Br5 I1 In1 Na2 Sb1 (space group P1) was studied in GW (G₀W₀@r2SCAN), where its calculated bandgap energy equals 3.0 eV.
Within DFT-PBEsol, Mg1 O2 Zn1 (space group Pmn2₁) (+0.8% biaxial strain in the (001) plane) is found to have an atomic volume of 12 Å3/atom.
Mg1 Pt4 Y1 (space group F4̄3m) (on the lattice of MgYNi4) was studied in DFT-PBEsol (remark: without LO-TO splitting), where its highest phonon wavenumber at q = 0 (without LO–TO splitting) equals 415 cm-1.
Within GW (G₀W₀@r2SCAN), F1 Sc1 Se1 (space group P6₃/mmc) (on the lattice of YSeF) is found to have a calculated bandgap energy of 2.5 eV.
Within DFT-PBEsol, Ga1 In1 Ti4 (space group C2/m) is found to have a lowest Γ-point phonon frequency excluding acoustic modes (imaginary reported as negative) of 98.85 cm-1.
Within PET-OMAD-S (machine-learned potential), Au2 Ga2 Mg1 Sr1 (space group P3̄m1) is found to have a single-crystal elastic constant C44 of 25.02 GPa, a Poisson's ratio from the Hill-averaged bulk and shear moduli of 0.289, a polycrystalline longitudinal sound velocity of 3.529 km s⁻¹, a polycrystalline shear wave velocity of 1.921 km s⁻¹ and a ΘD (elastic) of 231.8 K.
Within DFT-r2SCAN, B2 C1 Se1 (space group I4̄2d) (on the lattice of B2CS) (remark: doubtful) is found to have a static dielectric constant of 9.
Within DFT (LDA), B6 Mn1 Ti2 (space group R3̄m) (remark: doubtful: it includes the strain energy of another functional's geometry) is found to have a formation energy of -0.8 eV atom⁻¹.
Ba1 Cs1 N3 O6 (space group R3) was studied in DFT-r2SCAN (remark: without LO-TO splitting), where its highest phonon wavenumber at q = 0 (without LO–TO splitting) equals 1369 cm-1.
Within r2SCAN-L, B2 Hf1 Ru2 (space group I4/mmm) (at 12 GPa) is found to have a calculated bandgap energy of 0.0 eV.
Co1 Fe1 Nb10 (space group I4/mmm) was studied in DFT-PBEsol, where its average DOS within approximately ±0.4 eV of the Fermi level equals 1.056 states/eV per atom, its spin polarisation near the Fermi level equals 1.71 %, its highest phonon frequency at q = 0 for the cell used in the calculation equals 243.7 cm-1, its maximum spin magnetic moment on a single atom equals 0.692 Bohr magnetons and its formation energy referenced to the P4/mmm phases of Nb₅Fe and Nb₅Co equals 3.434 meV atom⁻¹.
Within DFT-PBEsol, Sr2Au4ZnAgAl4 (space group C2/m) is found to have an atomic volume of 21 Å3/atom.
LuTiAl6 (space group P-6m2) was studied in optB86b-vdW, where its atomic volume equals 17 Å3/atom.
Within DFT-HSE06, Cs2CuAuO4 (space group Amm2) is found to have a calculated bandgap energy of 2.5 eV.
In1 Nb1 Pb1 (space group Cmcm) was studied in DFT-PBEsol, where its compression modulus equals 102 GPa.
Within DFT-PBEsol, Ge1 Nb1 Pd1 (space group P6₃/mmc) (remark: without LO-TO splitting) is found to have a highest phonon wavenumber at q = 0 (without LO–TO splitting) of 249 cm-1.
Rb2AlF6 (space group P-3m1) (on the lattice of K2AlF6) was studied in WC, where its average DOS within approximately ±0.2 eV of the Fermi level equals 1.561 states/eV per atom.
Within DFT-PBEsol, B1 Be1 Zn1 (space group F4̄3m) is found to have a lowest Γ-point phonon frequency excluding acoustic modes (imaginary reported as negative) of 344.8 cm-1, an EPC constant λ of 0.492 and an electronic mean free path ℓ at room temperature of 12.03 nm.
Within rSCAN, half-Heusler ScNiBi is found to have an atomic volume of 20 Å3/atom.
Within CHGNet 0.3.0+D3(BJ) (machine-learned potential), In3 Na1 P2 Te2 (space group P4̄m2) (-1% biaxial strain in the (001) plane) is found to have an energy relative to the unstrained structure of 0.189 meV atom⁻¹ and an average in-plane normal stress (+ tensile, − compressive) of -0.089 GPa.
Within DFT-HSE06, K1 Lu1 O2 (space group R3̄m) is found to have an atomic volume of 18 Å3/atom.
Ge5 Si3 (space group Cm) was studied in DFT-HSE06, where its calculated bandgap energy equals 1.1 eV.
Br2 I1 K1 (space group P6₃/mmc) was studied in DFT-PBEsol, where its direction-averaged optical dielectric constant equals 3.032, its directionally averaged long-wavelength refractive index equals 1.741 and its optical birefringence (extraordinary minus ordinary) equals 0.679.
Within DFT (LDA), Mo1 P1 (space group Cmcm) is found to have an average DOS within approximately ±0.2 eV of the Fermi level of 0.609 states/eV per atom and a mean Fermi speed of 4.963 10⁵ m/s.